First-principles data

rVV10 predicts that rhombohedral niobium tungsten oxide (Nb3WO8) (space group R3m) (remark: doubtful: the cell and its end members may not have kept one structure) has a mixing energy relative to NbO2 and WO2 in the R3m structure of 3.099 meV atom⁻¹.